DFT results

Task: estimate the PBEsol result for AgHfZn4 intermetallic (space group P6/mmm).
Answer: elastic modulus C33 180.4 GPa, elastic modulus C44 33.40 GPa, Drude ħω_p (rms average over x, y and z) 5.689 eV, intraband plasma frequency ωp (E ∥ ab) 5.048 eV, intraband plasma frequency ωp (E ∥ c) 6.793 eV and orientationally averaged ρλ figure of merit 11.32 10⁻¹⁶ Ω m²

Task: estimate the SG4 result for Cu3Au-type HfPt3 (biaxially strained by -2.25% in the (001) plane).
Answer: density of states N(E) averaged over approximately EF ± 0.2 eV 0.067 states/eV per atom, strain energy Es 22.15 meV atom⁻¹ and ⟨σ∥⟩ (tension positive) -10.40 GPa

Q: What does LDA give for LiLuPtSn intermetallic (space group F-43m) (remark: without LO-TO splitting)?
A: The highest Γ-point phonon frequency is 341 cm⁻¹.

Q: What does PBEsol give for Al8CuIr3 intermetallic (space group P422)?
A: The mass density is 7.626 g/cm^3, the mean distance to the closest neighbouring atom is 2.556 Å, the a is 5.926 Å, the lattice parameter c is 5.309 Å, the average distance between Cu and its 10 nearest neighbours is 2.595 Å and the average distance between Ir and its 10 nearest neighbours is 2.579 Å.

Task: estimate the HSE06 result for Y3Au2In intermetallic (space group P4/mmm) (biaxially strained by +1% in the (100) plane) (remark: without LO-TO splitting).
Answer: highest Γ-point phonon frequency 166 cm⁻¹

Q: What does HSE06 give for the yttrium nickel phosphide YNiP (space group P63/mmc)?
A: The E_form is -1.38 eV per atom.

Q: What does r²SCAN give for In2Al2N3As (space group Pm)?
A: The average distance between In and its 2 nearest neighbours is 2.153 Å.

Task: estimate the PBEsol+SOC result for Sn2GeSi9 (space group P3m1) (-1.2% uniaxial strain along [0001]).
Answer: density of states N(E) averaged over approximately EF ± 0.4 eV 0.122 states/eV per atom

Task: estimate the LDA result for PbSb2S4 (space group R-3m).
Answer: E_form -0.41 eV per atom

Task: estimate the PBEsol result for VZrCN (space group P4/nmm).
Answer: min. optical phonon freq. at Γ (imag. as negative) 140.9 cm⁻¹

Q: What does r²SCAN+D3(BJ) give for Cs2CdCl3I (space group I4mm) (remark: doubtful: it includes the strain energy of another functional's geometry)?
A: The E_form is -1.89 eV per atom.

Q: What does PBEsol give for the calcium ruthenium nickel silicide CaRuNiSi2 (space group I-4m2)?
A: The bulk modulus B0 is 128 GPa.

Task: estimate the r²SCAN result for LiLa2CuO2Se2 (space group P-4m2).
Answer: calculated minimum direct band gap 2.277 eV

Task: estimate the MACE-MPA-0 (machine-learned potential) result for WTaNbRu3 intermetallic (space group P4mm) (remark: without LO-TO splitting).
Answer: highest Γ-point phonon frequency 180 cm⁻¹

Task: estimate the PBEsol result for Si5C3Ge2 (space group I-4m2) (biaxially strained by +1.6% in the (001) plane).
Answer: density of states N(E) averaged over approximately EF ± 0.2 eV 0.149 states/eV per atom and ⟨σ∥⟩ (tension positive) 2.813 GPa

Task: estimate the r²SCAN result for zirconium monogermanide (space group Cmcm) (biaxially strained by +1.5% in the (001) plane).
Answer: min. optical phonon freq. at Γ (imag. as negative) 95.80 cm⁻¹

Q: What does PBEsol give for ScVB4 (space group P6/mmm) (remark: without LO-TO splitting)?
A: The highest Γ-point phonon frequency is 863 cm⁻¹.

Q: What does MS2 give for GaWCN (space group P3m1) (remark: doubtful: it includes the strain energy of another functional's geometry)?
A: The E_form is 0.22 eV per atom.

Q: What does GW (G0W0 from r²SCAN) give for InB3N4 (space group Cm) (biaxially strained by +0.5% in the (001) plane)?
A: The calculated minimum direct band gap is 1.790 eV.

Task: estimate the PET-MAD-S 1.6+D3(BJ) (machine-learned potential) result for the indium gallium aluminum antimonide InGa2Al3Sb6 (space group P3m1) (biaxially strained by -1% in the (11-20) plane) (remark: without LO-TO splitting).
Answer: highest Γ-point phonon frequency 332 cm⁻¹

Q: What does SOGGA give for the strontium selenide Sr2Se3 (space group I41md)?
A: The G_Hill is 19.01 GPa, the E_Hill is 49.28 GPa, the elastic modulus C11 is 77.95 GPa, the elastic modulus C12 is 6.26 GPa and the elastic modulus C13 is 29.50 GPa.

Q: What does PBEsol give for VPtGa intermetallic (space group F-43m)?
A: The G_Hill is 59.06 GPa, the E_Hill is 159.3 GPa, the elastic modulus C11 is 227.9 GPa, the elastic modulus C12 is 148.9 GPa and the elastic modulus C44 is 77.32 GPa.

Q: What does MACE-MPA-0 (machine-learned potential) give for the calcium hafnium vanadium nitride Ca2HfVN4 (space group P2/m) (remark: without LO-TO splitting)?
A: The highest Γ-point phonon frequency is 657 cm⁻¹.

Task: estimate the PET-MAD-S 1.6 (machine-learned potential) result for cesium dichlorobromide (space group P63/mmc) (remark: doubtful: it relaxed to a cell whose proportions differ from the given one's by over 8%).
Answer: volume per atom 50.3 Å³/atom